Calculated properties

PET-OMat-S (machine-learned potential) run on trigonal CoPdSb2 (space group #164) finished: Voigt–Reuss–Hill shear modulus = 42.56 GPa, modulus of elasticity (Hill average) = 113.7 GPa, C11 = 165.2 GPa, C12 = 102.0 GPa, C13 = 80.45 GPa, C33 = 180.3 GPa